Computed values

monoclinic Sn$_4$TiSe$_{10}$ [C2/m, no. 12], two-dimensional crystal, 2 monolayers / r2SCAN+D3(BJ) / electron affinity (EA): 5.70 eV
orthorhombic Mg$_3$S$_2$Se (010) [Immm, no. 71], d$_{slab}$ = 13.2 Å / r2SCAN+D4 / electron affinity (EA): 2.61 eV
InGeS$_3$, tellurium incorporated on the sulfur sublattice (Te$_{\mathrm{S}}$) in a sheet, 16.7% Te doping / HSE06 (remark: doubtful) / electron affinity (EA): 4.37 eV
monoclinic ordered WS$_{1.5}$Te$_{0.5}$ [P2/m, no. 10], two-dimensional crystal, 1 layer thick / r2SCAN+D3(BJ)-ATM+SOC (remark: doubtful) / electron affinity (EA): 3.37 eV
CoAsS [Pca21], (010) surface, 16.5 Å film / HSE06 / electron affinity (EA): 4.48 eV
hexagonal Zr$_2$N$_2$Se (10$\bar{1}$1) [P6$_3$/mmc, no. 194], d$_{slab}$ = 12.2 Å / PBEsol / electron affinity (EA): 4.47 eV
monoclinic PbHfCa$_2$O$_6$ (010) [P2$_1$/c, no. 14], d$_{slab}$ = 11.6 Å / HSE06 / electron affinity (EA): 3.76 eV
RaAs2O6 [P-31m], (10-11) surface, 13.9 Å film / PBEsol / electron affinity (EA): 3.61 eV
Ba3MgGe2 [Ibam], (010) surface, 7.7 Å film / HSE12+SOC / electron affinity (EA): 1.60 eV
NaLiZnO2 [C2/m], (100) surface, 5.3 Å film / SCAN+rVV10 / electron affinity (EA): 1.75 eV
tetragonal ordered Ga$_{0.8}$Al$_{0.2}$Sb (100) [I$\bar{4}$, no. 82], d$_{slab}$ = 19.4 Å / PBEsol / electron affinity (EA): 4.06 eV
hexagonal ordered SrAuP$_{0.5}$As$_{0.5}$ (11$\bar{2}$0) [P$\bar{6}$m2, no. 187], d$_{slab}$ = 11.0 Å / HSE06 / electron affinity (EA): 3.47 eV
monoclinic wolframite-type WCuO$_4$ (001) [P2/c, no. 13], d$_{slab}$ = 10.0 Å / r2SCAN (remark: not the ground state) / electron affinity (EA): 6.77 eV
tetragonal ordered RbCl$_{0.8}$I$_{0.2}$ (100) [I4/mmm, no. 139], d$_{slab}$ = 9.6 Å / WC / electron affinity (EA): 0.87 eV
monoclinic BaSe$_2$O$_5$ [C2/c, no. 15], two-dimensional crystal, 1 layer thick / rVV10 / electron affinity (EA): 3.39 eV
tetragonal GaSb (001) [P4$_2$/mnm, no. 136], d$_{slab}$ = 4.3 Å / vdW-DF-cx / electron affinity (EA): 3.76 eV [lab value: GaSb (zinc blende, F-43m): electron affinity 4.06 eV]
monoclinic VGe$_2$O$_6$ (001) [C2/c, no. 15], d$_{slab}$ = 5.2 Å / HSE12s (remark: doubtful: this k-mesh is coarse for a metal) / electron affinity (EA): 5.32 eV
rhombohedral SnCu$_2$Br$_6$ [R$\bar{3}$, no. 148], two-dimensional crystal, 2 monolayers / r2SCAN+D3(BJ) / electron affinity (EA): 5.43 eV
orthorhombic ordered CdS$_{0.6}$Se$_{0.2}$Te$_{0.2}$ (010) [Imm2, no. 44], d$_{slab}$ = 4.3 Å / HSE06 / electron affinity (EA): 3.41 eV
cubic AlAgBaH$_6$ (110) [F$\bar{4}$3m, no. 216], d$_{slab}$ = 5.4 Å / PBEsol / electron affinity (EA): 2.87 eV
tetragonal CdAg$_2$SiTe$_4$ (100) [I$\bar{4}$2m, no. 121], d$_{slab}$ = 15.7 Å / r2SCAN / electron affinity (EA): 4.59 eV
monoclinic HfSnSe$_3$ [P2$_1$/m, no. 11], two-dimensional crystal, 2 monolayers / optB88-vdW / electron affinity (EA): 4.93 eV
trigonal SnSrTeO$_6$ (11$\bar{2}$0) [P312, no. 149], d$_{slab}$ = 10.7 Å / SCAN / electron affinity (EA): 4.84 eV
orthorhombic SnSr$_2$O$_4$ (110) [Cmce, no. 64], d$_{slab}$ = 7.8 Å / r2SCAN / electron affinity (EA): 2.19 eV
monoclinic Bi$_3$CuO$_6$ (110) [P2/m, no. 10], d$_{slab}$ = 6.3 Å / HSE06 / electron affinity (EA): 3.92 eV
sigma-Ni$_2$P$_2$O$_7$ (010), d$_{slab}$ = 9.8 Å / r2SCAN+rVV10 (remark: not the ground state) / electron affinity (EA): 5.01 eV
rhombohedral ScSiSe$_3$ [R$\bar{3}$, no. 148], two-dimensional crystal, 4 monolayers / r2SCAN+D3(BJ) / electron affinity (EA): 4.88 eV
Zn2SiO4 [I-42m], (100) surface, 7.1 Å film / PBEsol / electron affinity (EA): 5.15 eV
tetragonal AlHg$_2$AgSe$_4$ (100) [I$\bar{4}$2m, no. 121], d$_{slab}$ = 15.0 Å / LDA / electron affinity (EA): 5.48 eV
Ag2HfCl6 [P-31m], sheet, 3 layers / mTASK (remark: doubtful: the cell may not be fully relaxed) / electron affinity (EA): 3.27 eV
orthorhombic HgCu$_2$GeS$_2$Te$_2$ (110) [Fmm2, no. 42], d$_{slab}$ = 11.6 Å / SG4 / electron affinity (EA): 4.40 eV
Sn4GeSe10 [C2/m], sheet, 2 layers / HSE03 / electron affinity (EA): 5.37 eV